First-principles data

DFT-LDA run on TiS2 in P42/nmc finished: DOS within ~0.2 eV of EF = 0.118 states/eV per atom
DFT-LDA run on hexagonal NbCrSi in No. 189 finished: DOS within ~0.2 eV of EF = 0.515 states/eV per atom
revPBE run on cubic Ba2RuTaO6 in No. 225 finished: DOS within ~0.2 eV of EF = 0.350 states/eV per atom, spin polarization near EF = -83.94 %, largest atomic spin magnetic moment = 0.761 μ_B
GGA-PBEsol run on rhombohedral ordered Hf1.5Ti1.5N2 in No. 155, at a pressure of 16 GPa finished: DOS within ~0.2 eV of EF = 0.380 states/eV per atom
GGA-PBEsol run on monoclinic MnFe2Pt3 in No. 10 finished: DOS within ~0.2 eV of EF = 0.670 states/eV per atom, spin polarization near EF = -21.51 %, largest atomic spin magnetic moment = 3.606 μ_B
PBE+rVV10L run on monoclinic RuFe in No. 8, (001)-plane biaxial strain: -1% (remark: doubtful) finished: DOS within ~0.2 eV of EF = 1.426 states/eV per atom
DFT-LDA run on cubic MnCoAgSn in No. 216, +1.6% [111] uniaxial strain, lateral dimensions fixed finished: DOS within ~0.2 eV of EF = 0.821 states/eV per atom, average band velocity magnitude at EF = 3.478 10⁵ m/s, spin polarization near EF = -30.15 %, largest atomic spin magnetic moment = 3.298 μ_B, total energy per atom referenced to zero strain = 2.158 meV/atom, tension-positive uniaxial stress = 2.934 GPa
GGA-PBEsol run on TiNbO4 in P-4m2 finished: DOS within ~0.2 eV of EF = 0.968 states/eV per atom, largest atomic spin magnetic moment = 0.000 μ_B
GGA-PBEsol run on hexagonal BaPt5 in No. 191, (0001)-plane biaxial strain: -0.75% finished: DOS within ~0.2 eV of EF = 0.627 states/eV per atom
GGA-PBEsol run on PtNiAuZn in F-43m (remark: doubtful) finished: DOS within ~0.2 eV of EF = 0.604 states/eV per atom
AM05 run on FePd3 in Pm-3m, on the lattice of FeCo3 finished: DOS within ~0.2 eV of EF = 0.957 states/eV per atom, average band velocity magnitude at EF = 3.070 10⁵ m/s, spin polarization near EF = -52.16 %, largest atomic spin magnetic moment = 2.789 μ_B; vs expt.: unstrained FePd3 (Cu3Au (L1_2) type, ordered, Pm-3m): ordered moment = 3 μB (for Fe, extrapolated to 0 K, neutron diffraction and magnetization)
GGA-PBEsol run on BaZrAl8 in C2/m, +3.6% uniaxial strain along [010], other dimensions held finished: DOS within ~0.2 eV of EF = 0.422 states/eV per atom, tension-positive uniaxial stress = 3.111 GPa
WC run on cubic CaRh2 in No. 227, at a pressure of 10 GPa finished: DOS within ~0.2 eV of EF = 0.997 states/eV per atom
GGA-PBE run on InAsN2 in P-4m2 finished: DOS within ~0.2 eV of EF = 0.244 states/eV per atom, average band velocity magnitude at EF = 6.171 10⁵ m/s
WC run on ZrRuSi in P-62m, -3% biaxial strain in the (0001) plane finished: DOS within ~0.2 eV of EF = 0.473 states/eV per atom
SCAN run on tetragonal AuCu3As2 in No. 115 finished: DOS within ~0.2 eV of EF = 0.325 states/eV per atom